First-principles data

B7N3Sb2As2 (space group P1)
functional: DFT (r2SCAN)
directionally averaged hole effective mass (harmonic mean): 0.396 m_0
median optical excitation energy: 5.856 eV

LaRh2O6 (space group P-31m)
functional: MS0
density of states N(E) averaged over approximately E_F ± 0.2 eV: 0.307 states/eV per atom
spin polarization near the Fermi level: -82.24 %
largest local magnetic moment (spin contribution): 0.771 Bohr magnetons

YAuSTe (space group R-3m)
functional: r²SCAN+rVV10
length of lattice vector a: 4.493 angstrom
c: 36.48 angstrom
ρ: 6.962 g/cc
mean nearest-neighbor separation: 2.702 angstrom

SrIrRu (space group Imma)
functional: DFT (LDA)
density of states N(E) averaged over approximately E_F ± 0.2 eV: 1.392 states/eV per atom

YRh2GaGe (space group P4/nmm)
functional: MACE-MPA-0 (machine-learned potential)
C44: 29.76 GPa
Poisson's ratio (Hill): 0.386
polycrystalline longitudinal elastic wave velocity v_l: 4.408 km/s
S-wave velocity of the polycrystalline material: 1.901 km/s
Debye characteristic temperature from elastic data: 244.3 K

Cr5NiTe8 (space group P2/m)
functional: hybrid DFT (HSE06)
remark: doubtful
net magnetic moment μ: 1.01 μ_B/atom

TeAsI (space group P2_1/m)
functional: HLE16
calculated energy gap: 1.24 eV

Ga7AlTe2Se6 (space group P3m1), -1% axial strain in the [1-100] direction
functional: r²SCAN+D3(BJ)
length of lattice vector a: 3.810 angstrom
c: 32.63 angstrom
ρ: 5.005 g/cc
mean nearest-neighbor separation: 2.468 angstrom
smallest first-neighbour distance of tellurium: 2.593 angstrom
maximum distance from Te to its first-shell neighbors: 2.600 angstrom

TiSn2S6 (space group P-31m)
functional: HLE17
electron band mass: 0.67 m_0

WCo5 (space group Cmmm)
functional: DFT-PBEsol
density of states N(E) averaged over approximately E_F ± 0.2 eV: 1.277 states/eV per atom
spin polarization near the Fermi level: -25.92 %

URuGa5 (space group P4/mmm)
functional: DFT (r2SCAN)
remark: not the ground state; doubtful: the run may have ended in a false, metastable or unconverged electronic or spin state
density of states N(E) averaged over approximately E_F ± 0.2 eV: 0.590 states/eV per atom
spin polarization near the Fermi level: 32.97 %
largest local magnetic moment (spin contribution): 2.139 Bohr magnetons

CrAgTe4 (space group P2/m)
functional: hybrid DFT (HSE06)
calculated energy gap: 0.00 eV

La3Cr2N6 (space group I4/mmm), spin-restricted
functional: DFT (r2SCAN)
density of states N(E) averaged over approximately E_F ± 0.4 eV: 0.665 states/eV per atom
energy relative to the FM-initialized state: 224.5 meV per Cr atom

Cu3NiAl6 (space group Amm2)
functional: PET-OMat-S (machine-learned potential)
heat of formation: -0.22 eV atom⁻¹

Ga4AlN2Sb3 (space group R3m)
functional: DFT-PBEsol
heat of formation: 0.10 eV atom⁻¹

GeH8 (space group I-4m2), 1 GPa
functional: HSE06+D3
calculated lowest direct bandgap: 7.875 eV